With r2SCAN+rVV10, we obtain for Ba2CaTe3 (P-3m1) a root mean square atomic displacement (Ba, ∥ c, 298 K) of 0.111 Å, an rms thermal displacement of Ba atoms normal to the c axis at 298 K of 0.107 Å, a root mean square atomic displacement (Ca, ∥ c, 298 K) of 0.112 Å, an rms thermal displacement of Ca atoms normal to the c axis at 298 K of 0.117 Å, a root mean square atomic displacement (Te, ∥ c, 298 K) of 0.108 Å and an rms thermal displacement of Te atoms normal to the c axis at 298 K of 0.108 Å.

With r2SCAN with spin–orbit coupling, we obtain for electrons in In2Te5 (I4/m) (remark: The undoped crystal's own electrons and holes change the coefficient by 10 μV/K or more up to 10¹⁸ per cm³ at 900 K, and the second set's often at heavier doping and lower temperature too. Those values hang on the gap, and on giving electrons and holes the same relaxation time. r2SCAN usually makes a gap too narrow. HSE06 gives these bands a gap of 1.45 eV) a largest ratio of power factor to scattering time at 300 K of 19 ×10¹⁰ W/(m K² s), a largest ratio of power factor to scattering time at 600 K of 56 ×10¹⁰ W/(m K² s) and a largest ratio of power factor to scattering time at 900 K of 81 ×10¹⁰ W/(m K² s).

With r2SCAN with spin–orbit coupling, we obtain for hole transport in cadmium oxide (CdO) (P63mc, #186) (remark: The undoped crystal's own electrons and holes change the coefficient by 10 μV/K or more up to 10¹⁹ per cm³ at 300 K, up to 10²⁰ at 600 K and up to 10²⁰ at 900 K, and the second set's often at heavier doping and lower temperature too. Those values, of which some even have their sign reversed, hang on the gap, and on giving electrons and holes the same relaxation time. r2SCAN usually makes a gap too narrow. HSE06 gives these bands a gap of 1.03 eV) a largest ratio of power factor to scattering time at 300 K of 12 ×10¹⁰ W/(m K² s), a largest ratio of power factor to scattering time at 600 K of 31 ×10¹⁰ W/(m K² s) and a largest ratio of power factor to scattering time at 900 K of 48 ×10¹⁰ W/(m K² s).

With r2SCAN+rVV10, we obtain for Bi2OSe2 (Ibam) a closest Bi–O contact distance of 2.35 Å and a closest Bi–Se contact distance of 2.79 Å.

Calculations on tin selenohypodiphosphate (Sn2P2Se6) (P21/c, #14) with r2SCAN+rVV10 yield a 1D u_rms(Sn) at 298 K of 0.163 Å, a 1D u_rms(P) at 298 K of 0.106 Å and a 1D u_rms(Se) at 298 K of 0.124 Å.

Calculations on negative charge carriers (e⁻) in lanthanum stannate pyrochlore with HSE06 with spin–orbit coupling yield a largest ratio of power factor to scattering time at 300 K of 2.4 ×10¹⁰ W/(m K² s), a largest ratio of power factor to scattering time at 600 K of 6.7 ×10¹⁰ W/(m K² s) and a largest ratio of power factor to scattering time at 900 K of 12 ×10¹⁰ W/(m K² s).

With r2SCAN+U and HSE06, we obtain for Cr2(PO4)Br (P21/c, #14) a maximum polar LO phonon wavenumber of 1222 cm⁻¹.

With HSE06, we obtain for scheelite-type BaWO4 (I41/a) a high-frequency dielectric constant ε_∞ of 3.16, an index of refraction of 1.78, a birefringence of 0.001, a normal-incidence reflectivity from ε_∞ of 0.078 and an electronic contribution to the polarizability of 10.1 Å³ per formula unit. As measured, it has a refractive index of 1.84 (tetragonal, at 1064 nm).

With r2SCAN, we obtain for wurtzite zinc oxide (P63mc, #186) (remark: signs depend on the cell's orientation) a piezoelectric matrix element e15 (stress-charge form) of -0.50 C/m2, a piezoelectric matrix element e31 (stress-charge form) of -0.65 C/m2 and a piezoelectric matrix element e33 (stress-charge form) of 1.29 C/m2. In the lab, it shows a piezoelectric coefficient e15 of -0.48 C/m² (wurtzite), a piezoelectric coefficient e31 of -0.573 C/m² (wurtzite) and a piezoelectric coefficient e33 of 1.32 C/m² (wurtzite).

With HSE06 with spin–orbit coupling, we obtain for In2SiTe (I-42d, #122) an intrinsic charge-carrier density (n_i, 600 K) of 4.4e+14 per cm³ and an intrinsic charge-carrier density (n_i, 900 K) of 2.8e+16 per cm³.

Calculations on SrLu2O4 (Pnma) (at 300 K) with r2SCAN yield a phonon frequency below which 50% of the heat is carried for a grain size of 100 nm of 86 cm⁻¹ and a phonon frequency below which 90% of the heat is carried for a grain size of 100 nm of 161 cm⁻¹.

Calculations on hole transport in cadmium borohydride (Cd(BH4)2) (P42nm, #102) with r2SCAN with spin–orbit coupling yield a largest ratio of power factor to scattering time at 300 K of 27 ×10¹⁰ W/(m K² s), a largest ratio of power factor to scattering time at 600 K of 51 ×10¹⁰ W/(m K² s) and a largest ratio of power factor to scattering time at 900 K of 55 ×10¹⁰ W/(m K² s).